Task: estimate the r2SCAN result for recoil-free γ-ray resonance absorption by europium-151 in EuNiIO6 (P312).
Answer: isomer shift (IS) at the Eu site relative to EuF3 -1.8 mm/s

Task: estimate the r2SCAN result for recoil-free γ-ray resonance absorption by europium-151 in EuHfS3 (Pnma).
Answer: isomer shift (IS) at the Eu site relative to EuF3 -11.1 mm/s, Eu Mössbauer quadrupole coupling constant e²qQ -9.36 mm/s, principal component of the electric field gradient at the europium site -7.44 ×10²¹ V/m² and (V_xx − V_yy)/V_zz at the Eu site 0.28

Task: estimate the r2SCAN result for recoil-free γ-ray resonance absorption by europium-151 in LaEuZr2O7 (Imma).
Answer: isomer shift (IS) at the Eu site relative to EuF3 -0.3 mm/s

Q: What does r2SCAN give for the 151Eu Mössbauer spectrum of EuLu2O4 (Pnma)?
A: The isomer shift (IS) at the Eu site relative to EuF3 is -11.9 mm/s, the Eu Mössbauer quadrupole coupling constant e²qQ is -6.35 mm/s, the principal component of the electric field gradient at the europium site is -5.05 ×10²¹ V/m² and the (V_xx − V_yy)/V_zz at the Eu site is 0.79.

Q: What does r2SCAN give for recoil-free γ-ray resonance absorption by europium-151 in Li2EuGeSe4 (I-42m)?
A: The isomer shift (IS) at the Eu site relative to EuF3 is -13.5 mm/s, the Eu Mössbauer quadrupole coupling constant e²qQ is -2.43 mm/s, the principal component of the electric field gradient at the europium site is -1.93 ×10²¹ V/m² and the (V_xx − V_yy)/V_zz at the Eu site is 0.00.

Task: estimate the r2SCAN result for recoil-free γ-ray resonance absorption by europium-151 in SrEu2UO6 (P2_1/c).
Answer: isomer shift (IS) at the Eu site relative to EuF3 -6.2 mm/s

Task: estimate the r2SCAN result for recoil-free γ-ray resonance absorption by europium-151 in double perovskite Ba2EuNbO6 (Fm-3m).
Answer: isomer shift (IS) at the Eu site relative to EuF3 3.1 mm/s

Q: What does r2SCAN give for the 151Eu Mössbauer spectrum of EuAg5In (Pnma)?
A: The isomer shift (IS) at the Eu site relative to EuF3 is -10.0 mm/s, the Eu Mössbauer quadrupole coupling constant e²qQ is 1.86 mm/s, the principal component of the electric field gradient at the europium site is 1.48 ×10²¹ V/m² and the (V_xx − V_yy)/V_zz at the Eu site is 0.11.

Task: estimate the r2SCAN result for recoil-free γ-ray resonance absorption by europium-151 in NaEuP4O12 (P2_1/c).
Answer: isomer shift (IS) at the Eu site relative to EuF3 1.3 mm/s

Task: estimate the r2SCAN result for the 151Eu Mössbauer spectrum of PbEu(OH)2Br2 (Cm).
Answer: isomer shift (IS) at the Eu site relative to EuF3 -13.4 mm/s, Eu Mössbauer quadrupole coupling constant e²qQ 14.89 mm/s, principal component of the electric field gradient at the europium site 11.8 ×10²¹ V/m² and (V_xx − V_yy)/V_zz at the Eu site 0.62

Q: What does r2SCAN+rVV10 give for recoil-free γ-ray resonance absorption by europium-151 in TlEu2Se3 (Immm)?
A: The isomer shift (IS) at the Eu site relative to EuF3 is -8.1 mm/s, the Eu Mössbauer quadrupole coupling constant e²qQ is -2.02 mm/s, the principal component of the electric field gradient at the europium site is -1.61 ×10²¹ V/m² and the (V_xx − V_yy)/V_zz at the Eu site is 0.89.

Q: What does r2SCAN+rVV10 give for the 151Eu Mössbauer spectrum of FrEuCl3 (P4/mbm)?
A: The isomer shift (IS) at the Eu site relative to EuF3 is -13.4 mm/s, the Eu Mössbauer quadrupole coupling constant e²qQ is 1.70 mm/s, the principal component of the electric field gradient at the europium site is 1.35 ×10²¹ V/m² and the (V_xx − V_yy)/V_zz at the Eu site is 0.00.

Q: What does r2SCAN give for recoil-free γ-ray resonance absorption by europium-151 in Eu2Os3B5 (C2)?
A: The isomer shift (IS) at the Eu site relative to EuF3 is -7.2 mm/s, the Eu Mössbauer quadrupole coupling constant e²qQ is -18.62 mm/s, the principal component of the electric field gradient at the europium site is -14.8 ×10²¹ V/m² and the (V_xx − V_yy)/V_zz at the Eu site is 0.33.

Q: What does r2SCAN give for recoil-free γ-ray resonance absorption by europium-151 in barite-type europous sulfate?
A: The isomer shift (IS) at the Eu site relative to EuF3 is -15.9 mm/s, the Eu Mössbauer quadrupole coupling constant e²qQ is 12.02 mm/s, the principal component of the electric field gradient at the europium site is 9.56 ×10²¹ V/m² and the (V_xx − V_yy)/V_zz at the Eu site is 0.80.

Task: estimate the r2SCAN+rVV10 result for the 151Eu Mössbauer spectrum of CaEuAu2Bi2 (P3m1).
Answer: isomer shift (IS) at the Eu site relative to EuF3 -10.9 mm/s, Eu Mössbauer quadrupole coupling constant e²qQ 4.21 mm/s, principal component of the electric field gradient at the europium site 3.35 ×10²¹ V/m² and (V_xx − V_yy)/V_zz at the Eu site 0.00

Task: estimate the r2SCAN result for recoil-free γ-ray resonance absorption by europium-151 in NaEuGdH6 (P3).
Answer: isomer shift (IS) at the Eu site relative to EuF3 -9.5 mm/s, Eu Mössbauer quadrupole coupling constant e²qQ -1.16 mm/s, principal component of the electric field gradient at the europium site -0.92 ×10²¹ V/m² and (V_xx − V_yy)/V_zz at the Eu site 0.00

Q: What does r2SCAN give for recoil-free γ-ray resonance absorption by europium-151 in EuCu2Ge2 (I4/mmm)?
A: The isomer shift (IS) at the Eu site relative to EuF3 is -8.6 mm/s, the Eu Mössbauer quadrupole coupling constant e²qQ is 3.19 mm/s, the principal component of the electric field gradient at the europium site is 2.54 ×10²¹ V/m² and the (V_xx − V_yy)/V_zz at the Eu site is 0.22.

Task: estimate the r2SCAN result for recoil-free γ-ray resonance absorption by europium-151 in Ba3EuRu2O9 (P6_3/mmc).
Answer: isomer shift (IS) at the Eu site relative to EuF3 -0.7 mm/s

Task: estimate the r2SCAN result for recoil-free γ-ray resonance absorption by europium-151 in EuV2O6(IO3) (Pbcm).
Answer: isomer shift (IS) at the Eu site relative to EuF3 0.7 mm/s

Task: estimate the r2SCAN+rVV10 result for recoil-free γ-ray resonance absorption by europium-151 in C12H10Eu2O16 (P-1).
Answer: isomer shift (IS) at the Eu site relative to EuF3 1.1 mm/s

Q: What does r2SCAN give for recoil-free γ-ray resonance absorption by europium-151 in Eu2MgReO6 (P2_1/c)?
A: The isomer shift (IS) at the Eu site relative to EuF3 is -7.5 mm/s.

Task: estimate the r2SCAN result for recoil-free γ-ray resonance absorption by europium-151 in EuScSi2O7 (C2).
Answer: isomer shift (IS) at the Eu site relative to EuF3 1.8 mm/s

Task: estimate the r2SCAN+rVV10 result for recoil-free γ-ray resonance absorption by europium-151 in matlockite-type EuIF.
Answer: isomer shift (IS) at the Eu site relative to EuF3 -14.2 mm/s, Eu Mössbauer quadrupole coupling constant e²qQ 9.84 mm/s, principal component of the electric field gradient at the europium site 7.83 ×10²¹ V/m² and (V_xx − V_yy)/V_zz at the Eu site 0.00

Task: estimate the r2SCAN result for recoil-free γ-ray resonance absorption by europium-151 in EuRu2Ge2 (I4/mmm).
Answer: isomer shift (IS) at the Eu site relative to EuF3 -7.4 mm/s, Eu Mössbauer quadrupole coupling constant e²qQ -22.98 mm/s, principal component of the electric field gradient at the europium site -18.3 ×10²¹ V/m² and (V_xx − V_yy)/V_zz at the Eu site 0.00